Formula  Case  Theory  Remark  Result
amorphous HfO2 film surface with an areal OH density of 6.7/nm²  reaction O-H* + HfI4 → O-HfI3* + HI at a full inhibitor layer of butylphosphonic acid (bound by BuPO3H2 + OH* → PC4H10O3* + H2O; 3.3 per nm²), less one molecule per cell,, lateral cell area: 1.19 nm²  rev-vdW-DF2//r2SCAN+rVV10  not checked against measurements; from a constrained structure, not a true saddle; one patch of a glass that a learned potential made; the products lie above the transition state  ETS relative to the separated reactants -0.36 eV; ΔETS, inhibited minus uninhibited surface, each at its best site 1.37 eV
clean ruthenium (0001) surface  reaction [C2H3O2]* + Hf(NO3)4 → NO3* + [C2H3O2]Hf(NO3)3* at a full inhibitor layer of acetic acid (bound by AcOH → C2H3O2* + ½ H2; 7.6 per nm²), lateral cell area: 1.57 nm²  r2SCAN+rVV10  not checked against measurements; an inhibitor lifts off the surface, over an unknown barrier; an unconfirmed saddle  ETS relative to the separated reactants -0.16 eV
clean molybdenum (110) surface  reaction TaCl5 → TaCl4* + Cl* at a full inhibitor layer of aniline (bound by aniline → C6H6N* + ½ H2; 2.6 per nm²), lateral cell area: 1.54 nm²  rev-vdW-DF2//r2SCAN+rVV10  not checked against measurements; an unconfirmed saddle; the inhibitors move aside, over an unknown barrier  ETS relative to the separated reactants 0.85 eV; activation energy from the adsorbed state 1.72 eV
amorphous SiO2 film surface with an areal OH density of 4.1/nm²  reaction O-H* + MoO2Cl2 → O-MoO2Cl* + HCl at a full inhibitor layer of dichlorodimethylsilane (bound by SiMe2Cl2 + H* → SiC2H6Cl* + HCl; 2.8 per nm²), lateral cell area: 1.45 nm²  r2SCAN+rVV10  not checked against measurements; one patch of a glass that a learned potential made; the slab has a lower form  ETS relative to the separated reactants 0.45 eV; activation energy from the adsorbed state 0.89 eV; reaction energy from the separated reactants to the adsorbed products 0.24 eV; energy of the separated products relative to the separated reactants 0.29 eV
clean tungsten (110) surface  reaction Mo(NtBu)2(NMe2)2 → Mo(NtBu)(NMe2)2* + NtBu* (Mo(NtBu)2(NMe2)2 = bis(tert-butylimido)bis(dimethylamido)molybdenum) at a full inhibitor layer of ethanol (bound by EtOH → C2H5O* + ½ H2; 6.7 per nm²), less one molecule per cell,, lateral cell area: 1.48 nm²  r2SCAN+rVV10  not checked against measurements; from a constrained structure, not a true saddle; its electronic state is in doubt; the reference layer relaxed to a lower form  ETS relative to the separated reactants 5.15 eV; activation energy from the adsorbed state 6.01 eV; ΔETS, inhibited minus uninhibited surface, each at its best site 10.33 eV
amorphous Al2O3 film surface with an areal OH density of 7.2/nm²  reaction [C6H6N]* + Mo(MeCp)(CO)2(NO) → [C6H6N]Mo(MeCp)(CO)(NO)* + CO (Mo(MeCp)(CO)2(NO) = dicarbonyl(methylcyclopentadienyl)(nitrosyl)molybdenum) at a full inhibitor layer of aniline (bound by aniline + OH* → C6H6N* + H2O; 4.5 per nm²), lateral cell area: 1.11 nm²  r2SCAN+rVV10  not checked against measurements; from a constrained structure, not a true saddle; one patch of a glass that a learned potential made; the slab has a lower form  ETS relative to the separated reactants 4.19 eV; activation energy from the adsorbed state 4.78 eV
non-crystalline Si3N4 with 4.3 surface NH2 and 4.3 surface NH per square nanometer  reaction N-H* + MoO2Cl2 → N-MoO2Cl* + HCl at a full inhibitor layer of methanesulfonic acid (bound by MeSO3H + NH2* → CH3SO3* + NH3; 3.4 per nm²), lateral cell area: 1.16 nm²  HSE06-D3(BJ)//r2SCAN+rVV10  not checked against measurements; its edge-sharing tetrahedra may be unusually reactive; one patch of a glass that a learned potential made; the slab has a lower form  ETS relative to the separated reactants 0.84 eV; activation energy from the adsorbed state 1.73 eV; reaction energy from the separated reactants to the adsorbed products -0.17 eV; energy of the separated products relative to the separated reactants 0.15 eV
bare TiN(100) slab  reaction [C6H13S]* + Ru(tmm)(CO)3 → [C6H13S]Ru(tmm)(CO)2* + CO (Ru(tmm)(CO)3 = tricarbonyl(trimethylenemethane)ruthenium) at a full inhibitor layer of hexanethiol (bound by HexSH → C6H13S* + ½ H2; 5.6 per nm²), less one molecule per cell,, lateral cell area: 1.78 nm²  r2SCAN+rVV10  not checked against measurements; a higher saddle may lie on the way; an unconfirmed saddle; other bonds change too  ETS relative to the separated reactants 2.40 eV